## Cs2CoS2F in P-3m1, neutral Co interstitial, 24-atom cell, from the pure elements
r²SCAN results
remark: doubtful
formation energy: 1.40 eV

## Au1 Br1 Ca2 O2 in R-3m, No. 166, neutral vacancy on the Au sublattice (V_Au), 24-atom cell, from the pure elements
SCAN+rVV10 results
remark: doubtful: it includes the strain energy of another functional's geometry
formation energy: 2.45 eV

## Ca3 Ga4 Pt4 in I-42m, No. 121, neutral vacancy on the Ca sublattice (V_Ca) (site 2 of 2), 33-atom cell, from the pure elements
r²SCAN results
formation energy: 2.55 eV

## Ag2 Al1 Zn5 in I4/mmm, No. 139, neutral Ag-on-Al antisite defect (Ag_Al), 32-atom cell, from the pure elements
r2SCAN+SOC results
formation energy: -0.40 eV

## Cu3 La2 Mg1 Zn4 in P-4m2, No. 115, neutral vacancy on the Zn sublattice (V_Zn) (site 2 of 3), 40-atom cell, from the pure elements
GGA-PBEsol results
formation energy: 1.35 eV

## Mg2Y3CrS8 in R-3m, neutral H interstitial, 28-atom cell, from the pure elements
HSE results
remark: doubtful: it includes the strain energy of another functional's geometry
formation energy: 1.03 eV

## Al3 Au2 Hf3 Ir1 in P31m, No. 157, neutral Hf-on-Au antisite defect (Hf_Au), 27-atom cell, from the pure elements
HSE results
remark: doubtful: it includes the strain energy of another functional's geometry
formation energy: 3.96 eV

## Pt2 S7 Sn2 Te1 in Cm, No. 8, neutral vacancy on the S sublattice (V_S) (site 5 of 5), 24-atom cell, from the pure elements
SCAN results
remark: doubtful: it includes the strain energy of another functional's geometry
formation energy: 2.37 eV

## As3 Co1 Ir4 La2 in P-4m2, No. 115, neutral vacancy on the Ir sublattice (V_Ir) (site 2 of 3), 30-atom cell, from the pure elements
r²SCAN results
formation energy: 0.55 eV

## Fe1 Ni1 Sn2 V2 in I-42d, No. 122, neutral vacancy on the Ni sublattice (v_Ni), 24-atom cell, from the pure elements
GGA-PBEsol results
formation energy: 1.89 eV

## Al5 Co1 Sc3 in Amm2, No. 38, neutral vacancy on the Al sublattice (V_Al) (6-fold site), 36-atom cell, from the pure elements
DFT-LDA results
remark: doubtful: it includes the strain energy of another functional's geometry
formation energy: 2.49 eV

## Au3 Ba2 Ga4 In1 in P-4m2, No. 115, neutral vacancy on the Au sublattice (V_Au) (5-fold site), 30-atom cell, from the pure elements
HSE results
remark: doubtful: it includes the strain energy of another functional's geometry
formation energy: 1.84 eV

## F6 Pd1 Sb1 in Fm-3m, No. 225, neutral vacancy on the Pd sublattice (V_Pd), 32-atom cell, from the pure elements
PET-MAD-S 1.6 (machine-learned potential) results
formation energy: -0.56 eV

## Se8 Sn2 Ta1 Zr1 in P2/m, No. 10, neutral Zr self-interstitial (Zr_i), 36-atom cell, from the pure elements
rev-vdW-DF2 results
remark: doubtful: it includes the strain energy of another functional's geometry
formation energy: -2.62 eV

## InGeI3 in Cmcm, neutral I vacancy (site 2 of 2), 30-atom cell, from the pure elements
PET-OMat-S (machine-learned potential) results
formation energy: 1.72 eV

## As1 Pd8 Zn2 in Immm, No. 71, neutral Zn-on-Pd antisite defect (Zn_Pd) (next to 8 Pd and 4 Zn), 33-atom cell, from the pure elements
GGA-PBEsol results
formation energy: -0.78 eV

## Ge4 Se1 Sn2 Te5 in Pm, No. 6, neutral Te-on-Ge antisite defect (Te_Ge) (next to 1 Se and 5 Te), 48-atom cell, from the pure elements
SCAN+rVV10 results
remark: doubtful: it includes the strain energy of another functional's geometry
formation energy: 0.98 eV

## Ga3 In4 Se1 Te6 in P-1, No. 2, neutral In self-interstitial (In_i), 28-atom cell, from the pure elements
OFR2 results
remark: doubtful: it includes the strain energy of another functional's geometry
formation energy: 0.60 eV

## Rh7 Ru5 in P2/m, No. 10, neutral He interstitial (He_i), 24-atom cell, Ru-rich
TM results
remark: doubtful: it includes the strain energy of another functional's geometry
formation energy: 5.23 eV

## Au1 Cu2 Mg3 Y3 in P31m, No. 157, neutral vacancy on the Cu sublattice (V_Cu), 27-atom cell, from the pure elements
MACE-MPA-0 (machine-learned potential) results
formation energy: 1.09 eV

## As2 Ga6 N1 P3 in Pm, No. 6, neutral P-on-As antisite defect (P_As) (site 2 of 2), 24-atom cell, from the pure elements
SG4 results
remark: doubtful: it includes the strain energy of another functional's geometry
formation energy: -0.24 eV

## Pb3Sn3SSe5 in P3m1, neutral Sn-on-Se antisite (site 2 of 5), 36-atom cell, from the pure elements
GGA-PBEsol results
formation energy: 2.15 eV

## Bi1 K2 Rb1 in Fm-3m, No. 225, neutral vacancy on the Rb sublattice (V_Rb), 32-atom cell, from the pure elements
GGA-PBEsol results
remark: doubtful
formation energy: 0.61 eV

## O1 Rb2 S2 Zn2 in C2/m, No. 12, neutral vacancy on the O sublattice (V_O), 28-atom cell, from the pure elements
r2SCAN+rVV10 results
formation energy: 4.33 eV